formula, symmetry, system, functional, remark, result
Hf solute atom in the [001]-tilt Σ5 (310) symmetric grain boundary of bcc Mo, -, solute concentration at the boundary of 1 atom/0.78 nm², r²SCAN, only its sign was checked against measurements, "Rice-Wang strengthening energy per solute atom (positive = strengthening, negative = embrittling), solute in its most stable site on either fracture surface -0.56 eV; ΔW_sep per unit area with the solute on its preferred fracture surface, at the most stable site -0.11 J/m²"
"Mo native oxide, modeled as a-MoO3 with 4.1 OH/nm²", -, "reaction O-H* + MoOCl4 → O-MoOCl3* + HCl, 1.46 nm² supercell", ωB97M-V//r²SCAN+rVV10, not checked against measurements; one patch of a glass that a learned potential made, reaction energy from the separated reactants to the separated products -0.23 eV
V_O–H complex near the a-HfO2/a-In3GaZn2O8 interface, -, 2.0 Å from interface 1 on the amorphous HfO2 side, HSE06, one site in one model; the passivant doesn't stay bonded at the defect; its depth differs with its charge, "M_tot (spin) for charge state +3 0.00 μB; closest-neighbor bond length of the H atom, to O, charge state +3 0.973 Å; intrinsic atomic orbital charge, H atom, q = +3 0.36 e"
hexagonal LuAgSn, #189, relaxed using the r2SCAN functional, HSE06, -, Fermi velocity averaged over the Fermi surface 5.65 ×10⁵ m/s